When the recoil ejection of AlCl from the surface of Cl-modified Al(100) (3.1 Cl nm⁻² added to the bare surface) (kick along the outward normal to the group fragment of 1 Al and 1 Cl as a whole with ligands that it shared with its neighbours, which has 6 Al-Al and 1 Cl-Al bonds to the surface and whose Al lies 3.98 Å below the highest atom, 1.27 nm² cell at 0 K, one trajectory after a recoil of 4.351 eV) is calculated with r2SCAN molecular dynamics, the kinetic energy of the fragment of 1 Al and 1 Cl along the normal (at 159.24 fs) is 0.47 eV, the kinetic energy of the fragment of 1 Al and 1 Cl along the normal (at 202.1 fs) is 0.35 eV, the kinetic energy of the fragment of 1 Al and 1 Cl along the normal (at 252.74 fs) is 0.30 eV, the kinetic energy of the fragment of 1 Al and 1 Cl along the normal (at 307.28 fs) is 0.30 eV and the kinetic energy of the fragment of 1 Al and 1 Cl along the normal (at 357.93 fs) is 0.29 eV.